Zn-site-doped InGaZnO₄ (R3m, Sn/(Sn + Zn) = 6.25 at.%, N_Sn = 7.7×10²⁰ cm⁻³), crystal with Ga and Zn in separate layers, periodic array of neutral dopants, at the undoped r2SCAN lattice, no spin-orbit coupling; LAK on r2SCAN geometries (remark: not checked against measurements; its carriers just fill a band of the ordered array, and might be free in a random alloy); dopant-induced VB edge shift (host-core reference) -0.069 eV; VBM spectral weight 87 %; Sn contribution to the valence band maximum 0.1 %; energy shift of the bottom of the conduction band on doping, with the cores of the host atoms lined up -0.160 eV; unfolded weight at the conduction band edge Ec 95 %; Sn-projected weight of the conduction-band edge 4.1 %
gas-phase reaction Co(CO)2(NO)(py) → Co(CO)(NO)(py) + CO, py: pyridine; PBE0-D3(BJ) (remark: this method missed its lab check; the functionals disagree widely); bond strength as the dissociation enthalpy at T = 298 K 125.6 kJ mol⁻¹; entropy change of the reaction at 298 K and 1 bar 159 J/(mol K)
180° domain wall on the (314̄0) plane in wurtzite GaN, an IDB* with a kink every 3½ cells, whose step moves those kinks, at -1% biaxial strain across the polar axis; LDA on r2SCAN+rVV10 geometries (remark: not checked against measurements); domain wall energy 412.7 mJ/m²; energy barrier for domain-wall motion by one step, per unit area 170.7 mJ/m²
amorphous InGaZnO4 of low density (5.53 g/cm³), O atom (bonded to 1 In, 1 Ga and 1 Zn; to 1 In, 1 Ga and 2 Zn without the defect; 2.55 Å from the defect) at an O vacancy (charge 0; the missing O was bonded to 2 In and 1 Ga; nearest metals In at 1.5 Å, In at 2.0 Å, Ga at 2.9 Å, Ga at 3.2 Å and In at 3.2 Å); HSE06 on r2SCAN geometries (remark: such values missed their lab check; a learned potential made the glass); ¹⁷O C_Q 5.07 MHz